{"compound": "dangling bond on a Si atom with two Si-Ge bonds and one Si-Si bond near the interface of a HfO2/SiO2 gate stack on Si0.75Ge0.25(001) pseudomorphically strained to Si", "system": "0.6 Å into the Si0.75Ge0.25 from interface 4, the lower (001) face of Si0.75Ge0.25 against SiO2, total charge 0, reaction: Si-H + NH3 → Si-NH2 + H2", "method": "RPBE", "remark": "one path at one site in one model; the bonds that change differ from those named; an end point may not be fully relaxed; more than one step, with one saddle converged; not checked against measurements", "TS energy vs. isolated neutral passivated site + NH3(g) [eV]": 2.14}
{"compound": "Si dangling bond bonded to two C atoms and one N atom near the interface between nitrided SiO2 and 4H-SiC(11-20)", "system": "0.6 Å into the 4H-SiC from interface 1, total charge 0, reaction: Si-H + NH3 → Si-NH2 + H2", "method": "HISS", "remark": "one path at one site in one model; a lower spin state wasn't relaxed; not checked against measurements", "TS energy vs. isolated neutral passivated site + NH3(g) [eV]": 4.98}